| Compound | Symmetry | Functional | d ln μ/d ln V of the magnetic moment μ | K [GPa] |
|---|---|---|---|---|
| Ti6PdPt | Pm-3 | r²SCAN | 1.68 | 154 |
| orthorhombic GdIrGe | Pnma | r²SCAN | 0.01 | 138 |
| hexagonal Eu3WO6(BO3) | P6_3 | r²SCAN | 0.01 | 89.0 |
| tetragonal YMnIrSi2 | I-4m2 | r²SCAN | 0.87 | 149 |